[r²SCAN-D4/SMD//B3LYP-D4] aqueous cleavage of the Ge-O bond of Ge(GeH3)3-OH (a cluster model of germanium) by OH⁻, 3 additional explicit H₂O, etchant at 1 mol L⁻¹, associative reaction path (remark: this method missed its lab check; rough, as its top isn't a saddle): activation free energy at 25 °C (largest rise from the reactants or any earlier minimum) = 36.2 kJ/mol, log10 of the reaction rate per bond in 1/s from the Eyring equation at 25 °C with 1 M etchant = 6.5
[LC-ωPBE-D3(BJ)/SMD//B3LYP-D4] H3O⁺-assisted cleavage of the Si–N bond of Si(NHSiH3)2(OH)-NHSiH3 (a Si3N4 model cluster) by H3PO4 in water, associative (A) path, second alternative to the lowest found, 3 added explicit waters, 1 M preassembled etchant (remark: this method missed its lab check; ωB97M-V's Si-N barriers are far below those from measured etch rates): activation free energy at 25 °C (largest rise from the reactants or any earlier minimum) = 48.2 kJ/mol
[LC-ωPBE-D3(BJ)/SMD//B3LYP-D4] SiH(GeH3)2-GeH3 Si-Ge bond oxidation by peracetic acid (PAA) with HF in water, cluster model of SiGe, microsolvated by 3 additional waters, 1 M etchant with its components preassociated, oxidation in a single step (remark: this method missed its lab check; ωB97M-V's barriers for Ge and SiGe are far above those from measured etch rates): activation free energy at 25 °C (largest rise from the reactants or any earlier minimum) = 142.5 kJ/mol, per-bond log10 TST rate (rate in s⁻¹) for 1 M preassociated etchant at T = 25 °C = -12.2
[PBE0-D3(BJ)/SMD//B3LYP-D4] aqueous cleavage of the Si-H bond of Si-H on the dimer of a nine-atom cage cut from Si(100) and capped with H (a cluster model of silicon) by F⁻ with NH4⁺, 1 M pre-complexed etchant, +3 explicit H2O, associative route (remark: this method missed its lab check): activation free energy at 25 °C (largest rise from the reactants or any earlier minimum) = 115.8 kJ/mol, per-bond log10 TST rate (rate in s⁻¹) for 1 M preassociated etchant at T = 25 °C = -7.5
[ωB97M-V/C-PCM//B3LYP-D4] oxalic-acid wet-etch step cleaving the Ge-O bond of Ge(OH)3-OGe(OH)3, a cluster representing GeO2, in water, 3 additional explicit H₂O, etchant at 1 mol L⁻¹, associative reaction path (remark: this method missed its lab check): activation free energy at 25 °C (largest rise from the reactants or any earlier minimum) = 69.6 kJ/mol, log10 of the reaction rate per bond in 1/s from the Eyring equation at 25 °C with 1 M etchant = 0.6
[ωB97M-V/C-PCM//B3LYP-D4] hydrolytic Si–N scission by the acid H3O⁺(aq) in a SiF3-N(SiH3)2 cluster representing silicon nitride, associative path, 1 extra explicit water, 1 M etchant (remark: this method missed its lab check; with so few waters the barrier may be far off; ωB97M-V's Si-N barriers are far below those from measured etch rates): activation free energy at 25 °C (largest rise from the reactants or any earlier minimum) = 101.6 kJ/mol, log10 of the reaction rate per bond in 1/s from the Eyring equation at 25 °C with 1 M etchant = -5.0
[ωB97M-V/SMD//B3LYP-D4] the aqueous cleavage of the Si-Ge bond of SiH2(OH)-GeH3 (a cluster model of SiGe) by water (helped by NH3), 3 further explicit waters, etchant at 1 mol/L, associative path (remark: this method missed its lab check; ωB97M-V's barriers for Ge and SiGe are far above those from measured etch rates): activation free energy at 25 °C (largest rise from the reactants or any earlier minimum) = 49.0 kJ/mol, log10 of the reaction rate per bond in 1/s from the Eyring equation at 25 °C with 1 M etchant = 4.2, log_10 of the per-bond second-order Eyring rate constant (M⁻¹ s⁻¹) at 25 °C in the dilute limit = 4.2
[LC-ωPBE-D3(BJ)/SMD//B3LYP-D4] the aqueous cleavage of the Si-O bond of Si(OH)3-OSiH3 (a cluster model of SiO2) by H3PO4, 1 further explicit water, etchant at 1 mol/L, an alternative to the lowest path found, associative path (remark: this method missed its lab check): activation free energy at 25 °C (largest rise from the reactants or any earlier minimum) = 75.6 kJ/mol